Calculated properties

Q: What does GGA-PBEsol give for W2MnPd9 (P4/mmm)?
A: The elastic stiffness c13 is 171.3 GPa, the elastic stiffness c33 is 298.4 GPa, the elastic stiffness c44 is 108.6 GPa, the largest atomic spin magnetic moment is 4.142 μ_B, the νH is 0.321 and the isotropic aggregate VP is 5.038 km s⁻¹.

Task: estimate the r²SCAN result for TaCo (R-3m).
Answer: net magnetic moment μ 0.8 Bohr magnetons per atom

Q: What does BEEF-vdW give for Mo2Co (I4/mcm) (-1.5% uniaxial strain along [110])?
A: The average DOS within approximately ±0.2 eV of the Fermi level is 1.134 states/eV per atom.

Q: What does r²SCAN give for Mo2Ta2S3Te5 (No. 156) (at the lattice parameters of Mo2V2S3Te5)?
A: The average DOS within approximately ±0.4 eV of the Fermi level is 0.353 states/eV per atom, the spin polarisation near the Fermi level is -11.07 % and the largest atomic spin magnetic moment is 0.395 μ_B.